When VCo2Pb (Fm-3m, No. 225) is calculated with PET-OMat-S (machine-learned potential) (remark: without LO-TO splitting), the highest phonon wavenumber at q = 0 (without LO–TO splitting) is 184 1/cm.
When ordered ZrS1.25Se0.75 (P3m1, No. 156) is calculated with PET-OMat-S+D3(BJ) (machine-learned potential), the V/N is 22.8 Å³/atom.